DFT results

Q: What does r²SCAN give for PrRbHP₃O₁₀ [P1̄, triclinic]?
A: The Rb 4p orbital occupancy per atom is 6.0, the centre of gravity of the occupied Rb 4p states with respect to the top of the valence band is -8.02 eV, the Pr 5d orbital occupancy per atom is 1.1, the centre of gravity of the occupied Pr 5d states with respect to the top of the valence band is -3.26 eV, the H 1s orbital occupancy per atom is 0.4 and the centre of gravity of the occupied H 1s states with respect to the top of the valence band is -7.24 eV.

Q: What does r²SCAN+rVV10 give for AuAg₂GeTe₄ [I4̄2m, tetragonal]?
A: The Ge 4p orbital occupancy per atom is 2.4, the Te 5s orbital occupancy per atom is 1.8, the centroid of the occupied Te 5s PDOS (EF = 0) is -11.45 eV, the Te 5p orbital occupancy per atom is 4.4 and the centroid of the occupied Te 5p PDOS (EF = 0) is -2.89 eV.

Q: What does r²SCAN give for Ga₂Rh₅As [Pbam, orthorhombic]?
A: The As 4s orbital occupancy per atom is 1.5, the centroid of the occupied As 4s PDOS (EF = 0) is -12.78 eV, the As 4p orbital occupancy per atom is 3.2 and the centroid of the occupied As 4p PDOS (EF = 0) is -5.41 eV.

Task: estimate the r²SCAN result for Sn₃AuTi₅ [Ima2, orthorhombic].
Answer: Sn 5p orbital occupancy per atom 3.2 and centroid of the occupied Sn 5p PDOS (EF = 0) -2.89 eV

Task: estimate the r²SCAN+rVV10 result for DyCl3 [Cmcm].
Answer: Dy 5d orbital occupancy per atom 1.7, Cl 3p orbital occupancy per atom 5.4 and centre of gravity of the occupied Cl 3p states with respect to the top of the valence band -1.89 eV

Q: What does r²SCAN give for Au₆Pd₆Ca [Immm, orthorhombic]?
A: The Pd 4d orbital occupancy per atom is 9.4, the centroid of the occupied Pd 4d PDOS (EF = 0) is -2.43 eV, the Au 5d orbital occupancy per atom is 9.8 and the centroid of the occupied Au 5d PDOS (EF = 0) is -3.91 eV.

Task: estimate the r²SCAN+U result for SnMn₁₅O₂₄ [R3̄, rhombohedral].
Answer: O 2p orbital occupancy per atom 5.1 and centroid of the occupied O 2p PDOS (EF = 0) -4.62 eV

Q: What does r²SCAN give for In₂Rh₃Hf₂ [R3̄m, rhombohedral]?
A: The Hf 5d orbital occupancy per atom is 2.8, the centroid of the occupied Hf 5d PDOS (EF = 0) is -3.14 eV, the Rh 4d orbital occupancy per atom is 8.3, the centroid of the occupied Rh 4d PDOS (EF = 0) is -3.08 eV, the In 5s orbital occupancy per atom is 1.1 and the centroid of the occupied In 5s PDOS (EF = 0) is -6.44 eV.

Q: What does r²SCAN+rVV10 give for Rb3NaPa2Te6 [C2/m]?
A: The Rb 4p orbital occupancy per atom is 6.0, the centre of gravity of the occupied Rb 4p states with respect to the top of the valence band is -11.79 eV, the Pa 6d orbital occupancy per atom is 2.5, the Pa 5f orbital occupancy per atom is 1.8, the centre of gravity of the occupied Pa 5f states with respect to the top of the valence band is -0.67 eV and the Te 5s orbital occupancy per atom is 1.7.

Task: estimate the r²SCAN result for Au₂AgMg [Fm3̄m, cubic].
Answer: Ag 4d orbital occupancy per atom 9.9, centroid of the occupied Ag 4d PDOS (EF = 0) -4.78 eV, Au 5d orbital occupancy per atom 9.8 and centroid of the occupied Au 5d PDOS (EF = 0) -4.62 eV

Task: estimate the r²SCAN result for RbPdS₂O₈ [P1̄, triclinic].
Answer: Rb 4p orbital occupancy per atom 6.0, centre of gravity of the occupied Rb 4p states with respect to the top of the valence band -8.18 eV, Pd 4d orbital occupancy per atom 8.3, centre of gravity of the occupied Pd 4d states with respect to the top of the valence band -2.05 eV, S 3p orbital occupancy per atom 1.2 and centre of gravity of the occupied S 3p states with respect to the top of the valence band -6.31 eV

Task: estimate the r²SCAN+rVV10 result for N₂S₃Cl₂ [P2₁, monoclinic].
Answer: N 2p orbital occupancy per atom 3.6, centre of gravity of the occupied N 2p states with respect to the top of the valence band -4.34 eV, S 3p orbital occupancy per atom 3.1, centre of gravity of the occupied S 3p states with respect to the top of the valence band -4.80 eV, Cl 3p orbital occupancy per atom 5.4 and centre of gravity of the occupied Cl 3p states with respect to the top of the valence band -1.52 eV

Q: What does r²SCAN give for Ba2Ca3Al3Ge4 [P-62m]?
A: The Ge 4p orbital occupancy per atom is 3.7 and the centroid of the occupied Ge 4p PDOS (EF = 0) is -2.29 eV.

Task: estimate the r²SCAN result for Zn₂Pt₂MgSr [P3̄m1, trigonal].
Answer: Pt 5d orbital occupancy per atom 9.5, centroid of the occupied Pt 5d PDOS (EF = 0) -3.03 eV, Zn 3d orbital occupancy per atom 10 and centroid of the occupied Zn 3d PDOS (EF = 0) -7.33 eV

Q: What does r²SCAN give for CdAg₃Na₃Cl₈ [R3̄m, rhombohedral]?
A: The Ag 4d orbital occupancy per atom is 9.9, the centre of gravity of the occupied Ag 4d states with respect to the top of the valence band is -1.42 eV, the Cd 4d orbital occupancy per atom is 10, the centre of gravity of the occupied Cd 4d states with respect to the top of the valence band is -7.35 eV, the Cl 3p orbital occupancy per atom is 5.7 and the centre of gravity of the occupied Cl 3p states with respect to the top of the valence band is -2.48 eV.

Q: What does r²SCAN+rVV10 give for C₁₇H₁₃F₃O₂S [P1̄, triclinic]?
A: The C 2p orbital occupancy per atom is 2.7, the centre of gravity of the occupied C 2p states with respect to the top of the valence band is -4.95 eV, the H 1s orbital occupancy per atom is 0.7, the centre of gravity of the occupied H 1s states with respect to the top of the valence band is -5.78 eV, the O 2p orbital occupancy per atom is 4.7 and the centre of gravity of the occupied O 2p states with respect to the top of the valence band is -4.49 eV.

Task: estimate the r²SCAN result for byströmite (MgSb₂O₆).
Answer: Sb 5s orbital occupancy per atom 0.7, centre of gravity of the occupied Sb 5s states with respect to the top of the valence band -8.48 eV, Sb 5p orbital occupancy per atom 1.1, centre of gravity of the occupied Sb 5p states with respect to the top of the valence band -4.97 eV, O 2p orbital occupancy per atom 5.1 and centre of gravity of the occupied O 2p states with respect to the top of the valence band -2.71 eV

Task: estimate the r²SCAN result for AlPt₂La [Pnma, orthorhombic].
Answer: Al 3p orbital occupancy per atom 2.0 and centroid of the occupied Al 3p PDOS (EF = 0) -3.72 eV

Task: estimate the r²SCAN result for ZrAcAsO₂ [Cmcm, orthorhombic].
Answer: As 4s orbital occupancy per atom 1.5, centroid of the occupied As 4s PDOS (EF = 0) -10.39 eV, As 4p orbital occupancy per atom 3.8, centroid of the occupied As 4p PDOS (EF = 0) -2.21 eV, O 2p orbital occupancy per atom 4.7 and centroid of the occupied O 2p PDOS (EF = 0) -3.37 eV

Task: estimate the r²SCAN+rVV10 result for FeBa₂SbS₅ [Pnma, orthorhombic].
Answer: Ba 5p orbital occupancy per atom 6.0, centre of gravity of the occupied Ba 5p states with respect to the top of the valence band -12.30 eV, Fe 3d orbital occupancy per atom 6.2, centre of gravity of the occupied Fe 3d states with respect to the top of the valence band -3.72 eV, Sb 5s orbital occupancy per atom 1.8 and centre of gravity of the occupied Sb 5s states with respect to the top of the valence band -8.18 eV

Q: What does r²SCAN give for AuFeSc₂C [P4/mmm, tetragonal]?
A: The Sc 3d orbital occupancy per atom is 1.8, the centroid of the occupied Sc 3d PDOS (EF = 0) is -2.40 eV, the Fe 3d orbital occupancy per atom is 6.7, the centroid of the occupied Fe 3d PDOS (EF = 0) is -2.39 eV, the Au 5d orbital occupancy per atom is 9.6 and the centroid of the occupied Au 5d PDOS (EF = 0) is -4.92 eV.

Task: estimate the r²SCAN result for URuSn [P-62m].
Answer: Sn 5s orbital occupancy per atom 1.2, centroid of the occupied Sn 5s PDOS (EF = 0) -7.86 eV, Sn 5p orbital occupancy per atom 2.5 and centroid of the occupied Sn 5p PDOS (EF = 0) -3.00 eV

Task: estimate the r²SCAN result for Pt₆RuNi₅ [Immm, orthorhombic].
Answer: Ni 3d orbital occupancy per atom 8.7, centroid of the occupied Ni 3d PDOS (EF = 0) -2.01 eV, Ru 4d orbital occupancy per atom 7.2, centroid of the occupied Ru 4d PDOS (EF = 0) -3.03 eV, Pt 5d orbital occupancy per atom 9.0 and centroid of the occupied Pt 5d PDOS (EF = 0) -3.78 eV

Q: What does r²SCAN give for V₂Rb₂Cs₂O₇ [C2/m, monoclinic]?
A: The O 2p orbital occupancy per atom is 4.9 and the centre of gravity of the occupied O 2p states with respect to the top of the valence band is -1.47 eV.